Computed values

r2SCAN+rVV10 shifted to the HSE06 gap predicts that monoclinic BaAs2P (#12) has a long-wavelength index of refraction of 3.17, an electronic contribution to the dielectric constant of 10.1, a refractive index at 589 nm of 3.66, a long-wavelength birefringence of 0.258, a birefringence (λ = 589 nm) of 0.431 and a direct absorption edge (α = 1 μm⁻¹) of 1.61 eV.
r2SCAN+rVV10 shifted to the HSE06 gap gives orthorhombic SrSnO2 (#59) a long-wavelength index of refraction of 2.26, an electronic contribution to the dielectric constant of 5.12, a long-wavelength birefringence of 0.393, a birefringence (λ = 589 nm) of 0.172, a direct absorption edge (α = 1 μm⁻¹) of 1.89 eV and a calculated absorption onset relative to the band gap of 0.10 eV.